Relaxed structures from a DFT study of the reaction N-Ti(NH2)(NMe2)2* + NH3 → N-Ti(NH2)2(NMe2)* + HNMe2 (co-reactant's ligand exchange; following N-H* + Ti(NMe2)4 → N-Ti(NMe2)3* + HNMe2 and then N-Ti(NMe2)3* + NH3 → N-Ti(NH2)(NMe2)2* + HNMe2; the grafted Ti is bonded to one NH of the surface) on β-Si3N4(0001) with 6.0 NH2 and 6.0 NH per nm²

They can include metastable forms, forms that only their symmetry keeps from distorting, and reference structures, such as a clean host or a free molecule. Many lattices were held, and may come from another functional. Learned potentials proposed many of the starting structures, and made any amorphous part.

A slab (2 C, 54 H, 72 N, 45 Si and 1 Ti atoms), relaxed in r2SCAN+rVV10 with the first 60 atoms held:
174
Lattice="13.1581 0 0 -6.5791 11.3953 0 0 0 27.5" pbc="T T F"
H 10.907 0.976 6
H 6.859 1.361 6
H 1.971 1.461 6
H 4.328 4.775 6
H 0.28 5.159 6
H 8.55 5.26 6
H -2.251 8.573 6
H 6.859 8.958 6
H 1.971 9.058 6
H 4.546 1.866 6.36
H -0.657 2.727 6.36
H 9.268 3.005 6.359
H -2.033 5.664 6.36
H 5.922 6.525 6.36
H 2.69 6.803 6.359
H 4.546 9.463 6.36
H -0.657 10.323 6.36
H -3.89 10.602 6.359
N 8.772 0 7.197
Si 10.487 0.212 7.197
Si 7.731 1.378 7.197
Si 1.52 2.207 7.197
N -0.203 2.392 7.197
N 4.609 2.426 7.197
N 8.752 2.779 7.197
N 2.193 3.798 7.197
Si 3.908 4.011 7.197
Si 1.152 5.177 7.197
Si 8.099 6.006 7.197
N -1.97 6.225 7.197
N 6.376 6.19 7.197
N 2.173 6.577 7.197
N -4.386 7.597 7.197
Si -2.672 7.809 7.197
Si 7.731 8.975 7.197
Si 1.52 9.804 7.197
N -0.203 9.989 7.197
N 4.609 10.023 7.197
N -4.406 10.375 7.197
N 4.386 0 8.649
N 10.985 1.02 8.649
N 1.97 1.372 8.649
N 6.782 1.406 8.649
Si 5.059 1.591 8.649
Si -1.152 2.42 8.649
Si 9.251 3.586 8.649
N -2.193 3.798 8.649
N 4.406 4.818 8.649
N 0.203 5.205 8.649
N 8.549 5.171 8.649
Si -1.52 5.39 8.649
Si 5.427 6.218 8.649
Si 2.672 7.384 8.649
N 4.386 7.597 8.649
N -2.173 8.617 8.649
N 1.97 8.969 8.649
N 6.782 9.003 8.649
Si 5.059 9.188 8.649
Si -1.152 10.017 8.649
Si -3.908 11.183 8.649
N 8.773 0 10.132
Si 10.493 0.201 10.103
Si 7.739 1.39 10.103
Si 1.505 2.208 10.102
N -0.22 2.392 10.094
N 4.618 2.413 10.095
N 8.761 2.792 10.095
N 2.192 3.798 10.132
Si 3.914 3.997 10.101
Si 1.159 5.189 10.102
Si 8.085 6.005 10.102
N -1.963 6.211 10.094
N 6.36 6.19 10.094
N 2.181 6.59 10.094
N -4.386 7.596 10.132
Si -2.665 7.797 10.101
Si 7.739 8.987 10.1
Si 1.506 9.805 10.103
N -0.219 9.989 10.091
N 4.618 10.011 10.095
N -4.4 10.39 10.094
N 4.386 0.004 11.642
N 10.994 1 11.561
N 1.948 1.376 11.557
N 6.799 1.421 11.556
Si 5.081 1.59 11.557
Si -1.163 2.409 11.556
Si 9.243 3.597 11.56
N 10.963 3.797 11.648
N 4.411 4.801 11.555
N 0.214 5.221 11.556
N 8.529 5.172 11.557
Si -1.507 5.384 11.555
Si 5.415 6.205 11.554
Si 2.666 7.403 11.554
N 4.386 7.595 11.646
N -2.168 8.6 11.553
N 1.948 8.972 11.557
N 6.795 9.015 11.555
Si 5.074 9.18 11.552
Si -1.164 10.009 11.55
Si -3.91 11.201 11.554
N -0.156 2.435 12.937
N 4.561 2.456 12.935
N 8.752 2.72 12.942
N -2.021 6.248 12.937
N 6.422 6.222 12.936
N 2.184 6.517 12.936
N -0.163 10.026 12.929
N 4.557 10.041 12.933
N -4.397 10.32 12.935
Si 10.477 0.223 13.022
Si 7.719 1.357 13.03
Si 1.538 2.212 13.018
Si 3.898 4.026 13.017
Si 1.144 5.161 13.017
Si 8.115 6.006 13.019
Si -2.681 7.823 13.014
Si 7.731 8.96 13.01
Si 1.528 9.805 13.028
N 2.193 3.801 13.183
N -4.386 7.595 13.181
N 2.196 11.39 13.185
H 4.151 1.821 13.622
H 9.499 2.682 13.637
H -0.485 3.131 13.609
H -2.448 5.615 13.615
H 2.953 6.448 13.606
H 6.077 6.892 13.623
H 4.194 9.409 13.643
H -3.635 10.267 13.613
H -0.501 10.715 13.604
N 10.954 1.1 14.437
N 6.717 1.276 14.419
N 2.097 1.375 14.423
H 11.933 1.366 14.448
N 4.338 4.936 14.422
N 0.142 5.103 14.423
N 8.672 5.174 14.427
H 1.708 7.963 14.371
N -2.23 8.725 14.418
N 6.734 8.922 14.431
H 1.794 0.418 14.543
H -0.534 5.847 14.539
H -1.245 8.936 14.514
N 1.957 8.952 14.459
H 6.12 9.721 14.547
H 6.04 1.999 14.606
H 8.361 4.221 14.56
H 5.323 5.121 14.559
H 10.727 0.608 15.295
H 7.091 0.834 15.251
H 2.019 1.902 15.283
H 3.9 4.618 15.277
H 0.639 4.916 15.285
H 8.605 5.709 15.283
H -2.615 8.367 15.283
H 7.282 8.777 15.273
H 4.855 8.615 15.878
Ti 2.398 9.482 16.235
H 8.852 0.73 16.298
N 4.266 9.198 16.464
H -0.234 9.164 16.627
H -0.315 7.402 16.817
N 1.94 11.282 16.754
H 4.84 9.699 17.132
C 0.073 8.33 17.269
N 1.515 8.297 17.415
H 8.072 0.141 17.627
H 1.655 6.254 17.921
H -0.424 8.467 18.242
C 1.978 7.244 18.283
H 3.068 7.253 18.332
H 1.579 7.36 19.303

A slab (2 C, 54 H, 72 N, 45 Si and 1 Ti atoms), relaxed in r2SCAN+rVV10 with the first 60 atoms held:
174
Lattice="13.1581 0 0 -6.5791 11.3953 0 0 0 27.5" pbc="T T F"
H 10.907 0.976 6
H 6.859 1.361 6
H 1.971 1.461 6
H 4.328 4.775 6
H 0.28 5.159 6
H 8.55 5.26 6
H -2.251 8.573 6
H 6.859 8.958 6
H 1.971 9.058 6
H 4.546 1.866 6.36
H -0.657 2.727 6.36
H 9.269 3.005 6.359
H -2.033 5.664 6.36
H 5.922 6.525 6.36
H 2.689 6.803 6.359
H 4.546 9.463 6.36
H -0.657 10.323 6.36
H -3.89 10.602 6.359
N 8.772 0 7.197
Si 10.487 0.212 7.197
Si 7.731 1.379 7.197
Si 1.52 2.207 7.197
N -0.203 2.392 7.197
N 4.609 2.426 7.197
N 8.752 2.779 7.197
N 2.193 3.798 7.197
Si 3.908 4.011 7.197
Si 1.152 5.177 7.197
Si 8.099 6.006 7.197
N -1.97 6.225 7.197
N 6.376 6.191 7.197
N 2.173 6.577 7.197
N -4.386 7.597 7.197
Si -2.672 7.809 7.197
Si 7.731 8.975 7.197
Si 1.52 9.804 7.197
N -0.203 9.989 7.197
N 4.609 10.023 7.197
N -4.406 10.375 7.197
N 4.386 0 8.649
N 10.985 1.02 8.649
N 1.97 1.372 8.649
N 6.783 1.406 8.649
Si 5.059 1.591 8.649
Si -1.152 2.42 8.649
Si 9.251 3.586 8.649
N -2.193 3.799 8.649
N 4.406 4.818 8.649
N 0.203 5.205 8.649
N 8.549 5.171 8.649
Si -1.52 5.389 8.649
Si 5.427 6.218 8.649
Si 2.672 7.384 8.649
N 4.386 7.597 8.649
N -2.173 8.617 8.649
N 1.97 8.969 8.649
N 6.782 9.003 8.649
Si 5.059 9.188 8.649
Si -1.152 10.017 8.649
Si -3.908 11.183 8.649
Si 10.493 0.201 10.102
Si 7.74 1.389 10.1
Si 1.505 2.208 10.102
N -0.22 2.391 10.095
N 4.618 2.414 10.095
N 8.76 2.792 10.094
N 2.193 3.798 10.132
Si 3.914 3.998 10.101
Si 1.159 5.188 10.101
Si 8.086 6.006 10.102
N -1.962 6.211 10.094
N 6.361 6.191 10.094
N 2.182 6.589 10.092
N -4.386 7.597 10.135
Si -2.664 7.797 10.101
Si 7.739 8.988 10.1
Si 1.505 9.803 10.104
N -0.22 9.988 10.093
N 4.618 10.01 10.094
N -4.399 10.389 10.094
N 2.194 11.393 10.129
N 4.386 0.004 11.641
N 10.993 0.999 11.558
N 1.95 1.376 11.556
N 6.798 1.42 11.552
Si 5.081 1.589 11.556
Si -1.163 2.407 11.558
Si 9.244 3.599 11.557
N 10.964 3.797 11.646
N 4.414 4.799 11.556
N 0.215 5.221 11.556
N 8.527 5.173 11.558
Si -1.506 5.383 11.554
Si 5.416 6.206 11.554
Si 2.667 7.4 11.551
N 4.387 7.596 11.644
N -2.168 8.6 11.555
N 1.942 8.967 11.56
N 6.795 9.019 11.556
Si 5.074 9.183 11.553
Si -1.165 10.009 11.553
Si -3.908 11.202 11.552
N -0.157 2.426 12.939
N 4.577 2.453 12.941
N 8.754 2.722 12.938
N -2.027 6.246 12.933
N 6.421 6.228 12.938
N 2.201 6.501 12.931
N -0.168 10.032 12.935
N 4.556 10.043 12.936
N -4.392 10.32 12.933
Si 10.471 0.224 13.021
Si 7.725 1.358 13.017
Si 1.537 2.207 13.02
Si 3.902 4.019 13.017
Si 1.147 5.153 13.016
Si 8.114 6.007 13.021
Si -2.683 7.822 13.016
Si 7.731 8.964 13.011
Si 1.524 9.805 13.032
N 2.198 3.794 13.181
N 8.769 7.598 13.188
N 2.192 11.388 13.167
H 4.18 1.82 13.636
H 9.509 2.668 13.624
H -0.495 3.103 13.626
H -2.447 5.613 13.615
H 2.985 6.405 13.581
H 6.069 6.89 13.628
H 4.167 9.408 13.63
H -3.632 10.271 13.613
H -0.503 10.721 13.61
H 1.828 7.912 14.242
N 10.914 1.115 14.433
N 6.747 1.267 14.432
N 2.095 1.372 14.428
N 4.338 4.933 14.422
N 0.144 5.11 14.422
N 8.672 5.172 14.425
N -2.224 8.72 14.421
N 1.966 8.913 14.435
N 6.73 8.963 14.435
H 1.789 0.415 14.544
H 11.897 1.334 14.535
H 8.384 4.21 14.543
H -0.526 5.865 14.502
H -1.237 8.932 14.502
H 6.158 9.799 14.507
H 5.322 5.121 14.56
H 6.123 2.027 14.658
H 7.243 0.903 15.237
H 10.548 0.699 15.283
H 1.991 1.9 15.285
H 3.899 4.612 15.275
H 0.672 5.022 15.283
H 8.603 5.692 15.289
H -2.596 8.35 15.287
H 7.286 8.848 15.276
H 4.841 9.057 15.868
Ti 2.248 9.193 16.294
N 4.128 9.333 16.536
H -0.34 9.549 16.54
H -0.69 11.27 16.658
N 1.346 10.732 16.97
C -0.076 10.464 17.088
H 7.876 1.421 17.338
N 1.644 7.648 17.261
H 2.26 6.888 17.518
H 4.534 9.356 17.466
H 9.439 0.628 17.61
C 8.358 0.5 17.705
H 0.725 7.481 17.653
H -0.377 10.321 18.138
H 8.114 0.415 18.777
